{"formula": "calcium silicon nitride", "sg": "I-42d, No. 122", "case": "point defect Bi_Si, 1/16 substitution", "xc": "hybrid DFT (HSE06)", "ΔE_sub [eV]": 7.62}
{"formula": "A15 Nb3Sn", "sg": "Pm-3n", "case": "Au substituting for Nb, 1 in 24", "xc": "r²SCAN+SOC", "ΔE_sub [eV]": -0.10}
{"formula": "alpha-manganese molybdate", "case": "point defect Co_Mn (site 2 of 2), 1/4 substitution", "xc": "hybrid DFT (HSE06)", "remark": "not the ground state; doubtful: it includes the strain energy of another functional's geometry", "ΔE_sub [eV]": 1.19}
{"formula": "pyrochlore bismuth platinate", "case": "point defect As_Bi, 1/8 substitution", "xc": "MACE-MPA-0+D3(BJ) (machine-learned potential)", "ΔE_sub [eV]": 0.93}
{"formula": "InNa3Sb2", "sg": "P21/c, No. 14", "case": "point defect Sn_Sb (site 3 of 4), 1/16 substitution", "xc": "r²SCAN+rVV10", "ΔE_sub [eV]": 1.21}
{"formula": "AlIn2N3", "sg": "R3, No. 146", "case": "point defect C_N (site 2 of 4), 1/24 substitution", "xc": "rev-vdW-DF2", "remark": "doubtful: it includes the strain energy of another functional's geometry", "ΔE_sub [eV]": 3.71}
{"formula": "Sn4GeSe10", "sg": "P-3m1", "case": "V substituting for Sn (site 2 of 2), 1 in 12", "xc": "r²SCAN+D3(BJ)", "ΔE_sub [eV]": -0.49}
{"formula": "FeLa2LiO6", "sg": "R-3, No. 148", "case": "point defect Pt_Li, 1/4 substitution", "xc": "r²SCAN+rVV10", "remark": "not the ground state", "ΔE_sub [eV]": 2.96}